Crystal	System	Method	Remark	Change in adsorbate binding energy from the clean surface (positive = weakened, negative = strengthened) [eV]
CH$_{3}$O(ads) on Ru(10$\bar{1}$5) at a preadsorbed p-cymene coverage of 0.6 nm⁻²	1.69 nm² cell, cymene: p-cymene	optB88-vdW//rev-vdW-DF2	the same calculation in rev-vdW-DF2 missed its lab check on clean surfaces; the search may have missed a lower arrangement of the layer; the clean surface's cell may differ in width	-0.04